Computed values

[DFT-PBEsol] (2 3 1) fault in CsCl-type OsAl whose displacement vector moved from the antiphase value 1/2[1 -1 1] to roughly [0.65 -0.62 0.57] (remark: not checked against measurements; it slid to another displacement vector as it relaxed): anti-phase boundary energy (APBE) = 0.493 J/m^2